First-principles data

At the r2SCAN+rVV10 level, the reaction NH2* + OctSH → C8H17S* + NH3 (OctSH = 1-octanethiol) on a-Si3N4 with 4.3 NH2/nm² and 4.3 NH/nm² (2.33 nm² cell) (remark: this method missed its lab check on barriers; its edge-sharing tetrahedra may be unusually reactive; one patch of a glass that a learned potential made; the slab has a lower form) shows an activation barrier (from the adsorbed state) of 1.09 eV and a transition-state energy (relative to the separated reactants) of 0.06 eV.
According to harmonic transition-state theory on rev-vdW-DF2, the reaction Ru(chd)(CO)3* → Ru(chd)(CO)2* + CO* on Al-terminated RuAl(100) (chd: 1,3-cyclohexadiene) (remark: this method missed its lab check on barriers; DFT didn't follow the whole path) has a log10 of the backward rate constant in s⁻¹ (300 °C, per site at unit coverages) of -4.0 and a log10 of the reaction probability per collision from the gas (300 °C) of -0.1.
According to ωB97M-V/SMD//B3LYP-D4, the HF-induced splitting of the Si–N bond in a water-solvated silicon nitride cluster (SiH(OH)2-NHSiH3) (3 further explicit waters, etchant at 1 mol/L, associative path) (remark: this method missed its lab check) has a Gibbs energy of the reactant complex relative to the separated reactants (25 °C) of 23.2 kJ/mol, a Gibbs energy of the first transition state relative to the separated reactants (Si-F forms, 25 °C) of 47.4 kJ/mol, a Gibbs energy of the intermediate relative to the separated reactants (adduct, 25 °C) of -17.1 kJ/mol, a Gibbs energy of the second transition state relative to the separated reactants (Si-N breaks, 25 °C) of -13.2 kJ/mol and a Gibbs energy of the product complex relative to the separated reactants (25 °C) of -37.5 kJ/mol.
According to LAK on r2SCAN geometries, an In atom (bonded to 5 O; to 4 O without the defect; 3.10 Å from the defect) at interstitial H (charge -1; as a hydroxyl; nearest metals Ga at 2.4 Å, In at 2.6 Å, In at 2.7 Å, Ga at 2.7 Å and Ga at 2.9 Å) in amorphous InGaZnO4 of low density (5.53 g/cm³) (remark: such values missed their lab check, which had only other elements; a learned potential made the glass; metals trap two of the electrons, and in HSE06 such forms are almost never as stable as charge +1) has a quadrupole coupling C_Q of ¹¹⁵In of -343 MHz.
At the optB88-vdW//rev-vdW-DF2 level, CH3CH2C(O)CHCCC on the (211) surface of iridium (remark: the same calculation in rev-vdW-DF2 missed its lab check) shows a formation energy (against CH4(g), H2O(g) and H2(g)) of 6.57 eV.
At the LC-ωPBE-D3(BJ)/SMD//B3LYP-D4 level, aqueous Ge–H oxidation of germanium, modeled as a Ge(GeH3)F2-H cluster, with H2O2 as the oxidant (3 further explicit waters, etchant at 1 mol/L, multistep oxidation) (remark: this method missed its lab check) shows a Gibbs energy of the reactant complex relative to the separated reactants (25 °C) of 28.8 kJ/mol, a Gibbs energy of the intermediate relative to the separated reactants (adduct, 25 °C) of 49.3 kJ/mol, a Gibbs energy of the second transition state relative to the separated reactants (H-O forms, Ge-H breaks and O-O breaks, 25 °C) of 155.4 kJ/mol and a Gibbs energy of the product complex relative to the separated reactants (25 °C) of -365.0 kJ/mol.
At the detailed balance with unit sticking on r2SCAN+rVV10//rev-vdW-DF2 level, [Al(N(CH3)2)2F] adsorbed on the IrAl(110) slab with both Al and Ir in its terminating layer (remark: the same calculation in rev-vdW-DF2 missed its lab check on binding energies) shows a log10 of the desorption rate constant in s⁻¹ (200 °C) of -13.5, a log10 of the desorption rate constant in s⁻¹ (300 °C) of -7.7 and a log10 of the desorption rate constant in s⁻¹ (400 °C) of -3.7.
According to r²SCAN, B_i in monoclinic HfO2 [#14] (charge -1) has a Bader charge of O (one atom 4.4 Å from the defect's centre) of -1.35 e and a Bader charge of Hf (one atom 4.7 Å from the defect's centre) of 2.64 e.
At the HSE06 level, interstitial C in β-Ga2O3 [C2/m] (net spin 1 μB at charge +3 and 0 μB at charge +2, in a metastable form at charge +2) (remark: one charge is never the lowest (negative U); a lower electronic state was found; one vibration describes it poorly; the host also self-traps holes; such barriers missed their lab check, and real ones can be far lower) shows a classical capture barrier from the configuration-coordinate curves (hole capture at charge +2) of 0.00 eV and a Marcus capture barrier (hole capture at charge +2) of 0.00 eV.
At the scalar-relativistic ωB97M-V level, the isolated neutral F–Na diatomic system (lowest electronic state found, head-on collision, by centre-of-mass energy) (remark: not checked against measurements) shows a distance of closest approach (at 1 eV) of 1.345 Å, a distance of closest approach (at 3 eV) of 1.292 Å, a distance of closest approach (at 10 eV) of 1.170 Å, a distance of closest approach (at 30 eV) of 0.978 Å, a distance of closest approach (at 100 eV) of 0.673 Å and a distance of closest approach (at 300 eV) of 0.4781 Å.
According to ωB97X-D3(BJ), gaseous InMe2Cl⁻ (doublet, anion of: chlorodimethylindium) has a Hirshfeld charge on the In atom of 0.14 e, a Hirshfeld charge on each methyl ligand of -0.33 e, a Hirshfeld charge on the Cl atom of -0.48 e, a Hirshfeld spin population on the In atom of 0.72, a Hirshfeld spin population on each methyl ligand of 0.12 and a Hirshfeld spin population on the Cl atom of 0.05.
At the RPBE//rev-vdW-DF2 level, the transfer of one N(CH3)2 ligand from adsorbed W(N(CH3)2)2 to the W(110) surface (leaving adsorbed W(N(CH3)2)) (remark: this method puts whole depositions too far uphill) shows a reaction energy (each species adsorbed separately) of 0.90 eV.
According to transition-state theory on rev-vdW-DF2//r2SCAN+rVV10, the reaction Si2H6 → SiH2(SiH3)* + H* (opening one of the surface's Si-Si bonds) on Si(110) covered by a monolayer of hydrogen (one atom bound to each uppermost Si) (1.25 nm² cell, gas at 10 Pa) (remark: this method missed its lab check on sticking probabilities; with estimated vibrations) has a log10 of the rate constant of the reaction from the adsorbed state in s⁻¹ (250 °C) of -11.0.
According to transition-state theory on rev-vdW-DF2//r2SCAN+rVV10, MoCl5 adsorbed on a full inhibitor layer of acetic acid (bound by AcOH + OH* → C2H3O2* + H2O; 3.8 per nm²) on disordered RuO2/Ru(0001) with 3.8 OH nm⁻², a stand-in for ruthenium's native oxide (1.57 nm² cell, gas at 10 Pa) (remark: not checked against measurements; its electronic state is in doubt; one patch of a glass that a learned potential made; with estimated vibrations) has a log10 of the equilibrium fractional coverage by the intact molecule, ignoring reactions (400 °C) of -7.1.
At the rev-vdW-DF2 on r2SCAN+rVV10 geometries level, one H2O molecule in amorphous SiO2 with one OH group to six Si (modelled as Si36O75H6) (at one cell's bottleneck, in a ring of 12 Si and 12 O atoms, centred 2.13 Å from the nearest atom of the undisturbed glass, closest contact H to O 1.93 Å) (remark: not checked against measurements; the glass is a bond-switching model; a lower path may be missing) shows a barrier to permeation (highest point of the easiest path through the glass, relative to the free gas) of 0.28 eV and a barrier to diffusion (highest point of the easiest path through the glass, relative to the lowest site) of 0.94 eV.
According to r2SCAN+rVV10 on rescaled rev-vdW-DF2 geometries, a single Zn_Al defect in the first atomic layer of NiAl(110) (Al/Ni termination) (remark: the same calculation in rev-vdW-DF2 missed its lab check on pure metals) has a substitution energy (Zn taken from solid Zn, Al returned to solid Al) of 0.76 eV and a segregation energy (from the like site 4.2 Å deep, negative if this site is favored) of -0.06 eV.
According to r2SCAN on r2SCAN+rVV10 geometries, a surface Ru atom (bonded to 9 Ru, and to N of the adsorbate; 0.2 Å above the adsorbate-free surface's top heavy atom; one of 3 alike) beside intact adsorbed ZrCp(NMe2)3 on bare Ru(0001) (coverage 0.99 per nm²) has a Bader charge of Ru (ground state) of -0.01 e and a Bader charge of Ru (with the core hole, counting its charge) of -0.26 e.
At the r2SCAN+rVV10 level, one triplet O2 molecule in OSG (SiCOH) with one methyl group per Si atom (modeled as Si22C22O33H66) (at one cell's bottleneck, centred 1.19 Å from the nearest atom of the undisturbed glass, closest contact O to H 2.53 Å, at the transition state) (remark: the glass is a bond-switching model; the search can miss sites where the gas takes an electron or reacts; what the saddle joins is unconfirmed; one of the path's saddles is unconfirmed, so the barrier may be too low; the top is approximate, as no saddle converged) shows a harmonic wavenumber of the guest with the glass held still (highest mode) of 1630 cm-1, a harmonic wavenumber of the guest with the glass held still (2nd highest mode) of 110 cm-1, a harmonic wavenumber of the guest with the glass held still (3rd highest mode) of 100 cm-1, a harmonic wavenumber of the guest with the glass held still (4th highest mode) of 80 cm-1 and a harmonic wavenumber of the guest with the glass held still (5th highest mode) of 80 cm-1.
At the r2SCAN+rVV10 on r2SCAN geometries level, an extra La atom in PSG with P:Si = 1:8 (charge +1, mean over cells) (remark: not checked against measurements; the glass is a bond-switching model; a lower path may be missing; a saddle is unconfirmed) shows a barrier to migrate 10 Å from its lowest site of 2.83 eV.
At the rev-vdW-DF2 level, the band of the N-H stretch of NH2 bonded to Hf and Si (the higher in wavenumber of 2 such; one mode per cell) at the reacting site after the step N-H* + HfCl4 → N-HfCl3* + HCl on α-cristobalite SiO2(101) slab bearing 4.9 NH2 per square nanometer of surface (1.6 nm² cell) (remark: one of several forms of this termination; the product may have lower forms) shows a mean length of the stretching bonds of 1.026 Å.
According to a mean-field microkinetic model on r2SCAN+rVV10//rev-vdW-DF2 (worse than guessing on published processes), thermal ALD of RuSi on Ru/Si-terminated CsCl-type RuSi(110) from Ru(Me-amd)2(CO)2, then SiH3N(CH3)2 (doses: 10 Pa for 2 s then 100 Pa for 10 s, with 5 s purges, Me-amd: N,N'-dimethylacetamidinate) (remark: this model missed its lab check; growth from the precursor alone may be false; the model has no sink for the precursor's carbon, so any that stays limits growth; no growth of RuSi, with solid Si3N4 favoured; that may be false, as this functional puts deposition too far uphill; not yet steady) has a net Ru growth per cycle (100 °C) of 0.0060 atoms/nm² and a net Si growth per cycle (100 °C) of 0.028 atoms/nm².
According to HISS, F on O's site in amorphous In-Ga-Zn oxide (In:Ga:Zn = 3:1:1) (mean over sites, Fermi level at the conduction band minimum, against ½F2 and ½O2) (remark: a learned potential made the glass; not checked against measurements; some sites trap no further electrons) has a formation energy (charge +1) of -0.98 eV.
At the PBEsol on rescaled r2SCAN geometries level, an isolated [2-1-10] wire in vacuum, 0.83 nm in diameter, of molybdenum phosphide MoP [#187] (12 atoms per repeat, as Mo6P6, 300 K, current along the wire) (remark: not checked against measurements; functionals differ widely on its moments) shows a ballistic conductance (Fermi level shifted by -0.2 eV) of 5.01 G₀, a ballistic conductance (Fermi level shifted by -0.1 eV) of 4.25 G₀, a ballistic conductance (Fermi level shifted by +0.1 eV) of 4.44 G₀ and a ballistic conductance (Fermi level shifted by +0.2 eV) of 5.13 G₀.
At the r2SCAN-D4//ωB97X-D3(BJ) level, gaseous Sc(OH) (name: hydroxoscandium) (remark: not checked against measurements) shows an adiabatic ionization energy of 6.13 eV, a vertical electron affinity of 0.43 eV, an adiabatic electron affinity of 0.53 eV and an anion vertical detachment energy of 0.63 eV.